compound; system; functional; remark; log10 of the rate per molecule in s⁻¹ at a co-reactant partial pressure of 100 Pa and 200 °C; log10 of the rate per molecule in s⁻¹ at a co-reactant partial pressure of 100 Pa and 300 °C; log10 of the rate per molecule in s⁻¹ at a co-reactant partial pressure of 100 Pa and 400 °C
gas-phase reaction NiCl2 + H2 → NiHCl + HCl; -; transition-state theory on CCSD(T)//ωB97M-V; "not checked against measurements; the saddle lies below the separated products; the program warned about an electronic state; a large T1 diagnostic; oxidative addition wasn't searched"; -6.0; -4.0; -2.5
gas-phase reaction Te(NEtMe)2 + NH3 → Te(NH2)(NEtMe) + HNEtMe; -; transition-state theory on PBE0-D3(BJ); "not checked against measurements; the barrier from the reactants' complex may be much higher"; -4.8; -3.5; -2.6
gas-phase reaction AlBr3 + H2O → AlBr2(OH) + HBr; -; transition-state theory on PBE0-D3(BJ); "not checked against measurements; the saddle lies below the separated products; the reactants first form a complex; the barrier from the reactants' complex may be much higher"; 4.5; 4.4; 4.3
the gas-phase reaction Se(OiPr)2 + NH3 → Se(NH2)(OiPr) + iPrOH; -; transition-state theory on CCSD(T)//ωB97M-V; "not checked against measurements; the barrier from the reactants' complex may be much higher"; -13.8; -11.0; -9.0
gas-phase reaction Zr(OtBu)4 + NH3 → Zr(NH2)(OtBu)3 + tBuOH; -; transition-state theory on r2SCAN-D4//PBE0-D3(BJ); "not checked against measurements; the saddle lies below the separated products; the barrier from the reactants' complex may be much higher"; -3.7; -3.0; -2.6
gas-phase reaction WF4 + SiH4 → WHF3 + SiH3F; -; transition-state theory on CCSD(T)//PBE0-D3(BJ); "not checked against measurements; the products need a change of spin; oxidative addition wasn't searched"; -4.3; -3.1; -2.2
gas-phase reaction MoCl5 + SiH4 → MoHCl4 + SiH3Cl; -; transition-state theory on PBE0-D3(BJ); not checked against measurements; -2.5; -1.6; -0.9
gas-phase reaction Rh(acac)(chd) + H2 → RhH(chd) + Hacac; acac: acetylacetonato, chd: 1,3-cyclohexadiene; transition-state theory on CCSD(T)//PBE0-D3(BJ); "not checked against measurements; the saddle lies below the separated products; oxidative addition wasn't searched"; -9.0; -5.8; -4.3
gas-phase reaction SiMe3(NEt2) + H2O → SiMe2(NEt2)(OH) + CH4; -; transition-state theory on r2SCAN-D4//PBE0-D3(BJ); "not checked against measurements; the barrier from the reactants' complex may be much higher"; -17.7; -14.4; -12.0
gas-phase reaction Hf(OEt)4 + HF → HfF(OEt)3 + EtOH; -; transition-state theory on ωB97M-V//PBE0-D3(BJ); "not checked against measurements; the reactants first form a complex; the barrier from the reactants' complex may be much higher"; 6.2; 5.3; 4.8
the gas-phase reaction Mo(OiPr)6 + H2O → Mo(OH)(OiPr)5 + iPrOH; -; transition-state theory on ωB97M(2)//PBE0-D3(BJ); "not checked against measurements; the barrier from the reactants' complex may be much higher"; -7.0; -5.6; -4.7
gas-phase reaction InMe3 + H2S → InMe2(SH) + CH4; -; transition-state theory on ωB97M(2)//PBE0-D3(BJ); "not checked against measurements; the barrier from the reactants' complex may be much higher"; -2.5; -1.6; -1.0